Computed values

O3 adsorbed on Rh(111) precovered with 2.0 CH2CHCH2 per nm², 1.01 nm² cell by RPBE//rev-vdW-DF2 (remark: the same calculation in rev-vdW-DF2 missed its lab check on clean surfaces; a stray imaginary mode, so a lower structure may lie near; an adsorbed state may be short-lived; it may split as it lands) -> adsorption energy, with more negative values meaning stronger binding -1.81 eV